crystal & symmetry & system & functional & result \\
\hline
K8Mg8IrBi7 & P4mm & - & r²SCAN+rVV10 & net magnetic moment 0.00 μB/atom \\
CsLaTe4 & P4/nbm & - & r²SCANh & calculated least direct gap 1.96 eV; calculated band gap with spin-orbit coupling 1.15 eV; density 5.39 g/cm³; energy above competing phases -24 meV/atom \\
monoclinic Ag$_{2}$GeS$_{3}$ & Cc & Va$_{\mathrm{S}}$ & the study of a defect in DD-RSH-CAM (with r²SCAN+rVV10's lattice and size correction) & defect's acceptor level by DD-RSH-CAM, above the valence-band top 2.41 eV; distance of the anion vacancy's deepest level from a band edge, by DD-RSH-CAM 0.16 eV \\
rhombohedral Hg$_{2}$(BF$_{4}$)F$_{3}$ & R-3m & - & HSE06+D3 & calculated band gap 3.13 eV \\
orthorhombic Li$_{4}$CoFe$_{3}$O$_{8}$ & Pmma & - & r2SCAN meta-GGA & shear modulus 84 GPa; Young's modulus 210 GPa \\
orthorhombic MgAl$_{4}$As$_{4}$Te & Pca2$_{1}$ & - & r²SCAN+rVV10 & density 3.80 g/cm³; energy above competing phases 39 meV/atom; cohesive energy 3.81 eV/atom \\
NiMo2O7 & P2/c & - & r²SCAN+U+rVV10 & density 5.45 g/cm³ \\
La15CuO24 & C2 & - & the study of doping limits (r²SCAN, against HSE06's band edges) & n-type doping limit below the conduction-band bottom 0.76 eV \\